Computed values

Q: What does PBEsol+D3(BJ) give for LiBeP (space group R-3m, No. 166) (remark: without LO-TO splitting)?
A: The highest zone-center phonon frequency is 553 cm⁻¹.

Q: What does PET-MAD-S 1.6 (machine-learned potential) give for Ta<sub>2</sub>PtAl<sub>3</sub> (space group R-3m, No. 166)?
A: The volume is 15.4 Å³ per atom.

Task: estimate the DFT-PBEsol result for CaGeSe<sub>2</sub> (space group Pm, No. 6).
Answer: elastic Debye temperature 261.1 K

Task: estimate the optPBE-vdW result for SrRh<sub>2</sub>Zn (space group R-3m, No. 166).
Answer: lowest optical phonon at the zone centre (negative if imaginary) 49.10 cm⁻¹

Task: estimate the DFT (r2SCAN) result for YCuZnAl (space group R3m, No. 160) (same cell size and shape as CaCuZnAl).
Answer: resistivity times mean free path, ρλ (in the basal plane) 13.02 10⁻¹⁶ Ω m² and resistivity times mean free path, ρλ (along c) 19.39 10⁻¹⁶ Ω m²

Task: estimate the PET-OMAD-S (machine-learned potential) result for ordered In<sub>0.5</sub>Al<sub>0.5</sub>As<sub>0.25</sub>Sb<sub>0.75</sub> (space group P-4m2, No. 115).
Answer: volume 30.2 Å³ per atom

Task: estimate the DFT-PBEsol result for ordered LiIn<sub>0.5</sub>Al<sub>0.5</sub>S<sub>2</sub> (space group I-4, No. 82).
Answer: mean electron effective mass 0.35 electron masses

Q: What does AM05 give for MnRuNiAl (space group F-43m, No. 216)?
A: The lowest optical phonon at the zone centre (negative if imaginary) is 208.1 cm⁻¹.

Q: What does PET-MAD-S 1.6 (machine-learned potential) give for Hf2N2O (space group I4/mmm)?
A: The lowest optical phonon at the zone centre (negative if imaginary) is 157.5 cm⁻¹, the mean lattice thermal conductivity at 300 K is 18.25 W/(m K), the lattice thermal conductivity across the c axis at 300 K is 21.93 W/(m K), the lattice thermal conductivity along the c axis at 300 K is 10.88 W/(m K) and the mean lattice thermal conductivity at 300 K with a single isotope of each element is 18.33 W/(m K).

Q: What does SCAN+rVV10 give for Pt<sub>2</sub>B (space group Pnnm, No. 58)?
A: The volume is 12.7 Å³ per atom.

Task: estimate the DFT (r2SCAN) result for Al<sub>3</sub>Rh<sub>2</sub> (space group P-3m1, No. 164) (remark: without LO-TO splitting).
Answer: highest zone-center phonon frequency 348 cm⁻¹

Task: estimate the DFT (r2SCAN) result for PdGaSn (space group F-43m) (on the lattice of PdAlSn).
Answer: density of states within about 0.2 eV of the Fermi level 0.311 states/eV per atom and mean Fermi velocity 11.04 10⁵ m/s

Task: estimate the DFT (LDA) result for ordered PbS<sub>0.25</sub>Se<sub>0.75</sub> (space group R3m, No. 160).
Answer: hole mass (harmonic mean over directions) 0.485 m_e

Task: estimate the DFT (r2SCAN) result for ordered Rb<sub>3</sub>Au<sub>2</sub>Br<sub>0.5</sub>Cl<sub>0.5</sub> (space group I4/mmm, No. 139).
Answer: static dielectric constant 8.1

Task: estimate the DFT (r2SCAN) result for Ba<sub>2</sub>Rh (space group P-3m1, No. 164).
Answer: volume 43.9 Å³ per atom

Task: estimate the DFT-PBEsol result for Y<sub>4</sub>Zr<sub>3</sub>ScP<sub>4</sub> (space group C2/m, No. 12).
Answer: volume 20.1 Å³ per atom